Compound & Space group & System & Theory & Mean distance from P to 4 O neighbours (for the defect's P) [Å] \\
\hline
HfSiO4 & I41/amd & P on Si's site next to Y on Hf's site, charge 0, C2v symmetry & RPBE at r2SCAN's lattice & 1.546 \\